Computed values

## ScRhNi2B (space group P4/mmm)
r²SCAN+rVV10 results
density of electronic states g(E) within roughly 0.4 eV on either side of the Fermi level: 0.598 states/eV per atom

## Al5InP2As4 (space group No. 1), neutral indium antisite on the aluminum site (InAl) (site 4 of 5), 24-atom simulation cell, with respect to the elemental phases
MS0 results
remark: doubtful: it includes the strain energy of another functional's geometry
defect formation enthalpy ΔHf: 0.98 eV